DFT results

transition-state theory on rev-vdW-DF2//r²SCAN+rVV10 (no better than guessing on published processes) gives the initial uptake of (2,4-dimethylpentadienyl)(ethylcyclopentadienyl)ruthenium after the inhibitor 3-hexyne (100 Pa; a full layer wherever it stays) on adsorbate-free TiN(100) versus a-Si₃N₄ with coverages of 4.3 NH₂ nm⁻² and 4.3 NH nm⁻² (precursor partial pressure 10 Pa) (remark: this method missed its lab check on sticking probabilities; first steps on ideal surfaces, not a film's selectivity; one patch of a glass that a learned potential made; the slab has a lower form; this approach missed its lab check on selectivity; uptake on Si3N4 may be too low; uptake on TiN(100) is rough) a lg of the uptake rate on TiN(100) relative to that on Si₃N₄, at 350 °C of -30.1.